Task: estimate the DFT (r2SCAN) result for cubic calcium nickel hydride (CaNiH3) (Pm-3m, No. 221).
Answer: plasma energy in r2SCAN 5.23 eV, resistivity at 300 K of a square wire 8 nm wide in r2SCAN 5.9 μΩ cm, phonon-limited resistivity at 77 K by Ziman's formula in r2SCAN 0.13 μΩ cm, rise of the phonon-limited resistivity with temperature at 300 K 0.80 % per K, Drude lifetime of the electrons at 300 K in r2SCAN 67.9 fs and ratio of the highest to the lowest resistivity by direction in r2SCAN 1

Q: What does r²SCAN+rVV10, from the Fermi surface give for rhombohedral Ti5C3O2 (R-3m, No. 166)?
A: The mean plasma frequency is 4.64 eV.

Q: What does DFT-PBE give for tetragonal intermetallic TaNiPt2 (I4/mmm, No. 139)?
A: The theoretical band gap is 0.00 eV.

Task: estimate the DFT (r2SCAN) result for monoclinic lithium magnesium niobium oxide (LiMgNb3O9) (Cc, No. 9).
Answer: formation energy -2.87 eV per atom